DFT results

formula & method & total net Bader charge summed over the adsorbate atoms [e] & adsorption-induced work function change at a coverage of one adsorbate per 1.19 nm² [eV] & maximum harmonic vibrational wavenumber of the adsorbate [1/cm] \\
\hline
CCCHCHCC adsorbed on Ir(100) & rev-vdW-DF2 & -1.00 & -0.58 & 3046 \\